Calculated properties

formula	symmetry	method	remark	result
Zn₂HgCd₂Te₅	R3m	PET-OMAD-S+D3(BJ) (machine-learned potential)	without LO-TO splitting	highest Γ-point phonon frequency 198 cm-1
Y₂H₂TeSe₃	Pm	rVV10	-	calculated energy gap 1.01 eV
In₂RbClBr₂	I4/mmm	DFT-HSE06	without LO-TO splitting	highest Γ-point phonon frequency 106 cm-1
tricopper silicide	P6₃/mmc	r2SCAN+SOC	-	DOS within ~0.2 eV of EF 0.256 states/eV per atom